Crystal	Space group	System	Functional	Result
CsKCdSn	Amm2	neutral point defect $\mathrm{v_{Sn}}$ (site 1 of 2), supercell of 32 atoms	r2SCAN	mean outward displacement of first-shell atoms from the defect site -0.134 Å; largest host-atom relaxation distance 0.337 Å
Mg$_2$Pd$_3$Sb	-	(11-20)-oriented slab, ~9 Å thick, indexed on the ordered crystal's axes	r2SCAN	average DOS within approximately ±0.2 eV of the Fermi level 0.335 states/eV per atom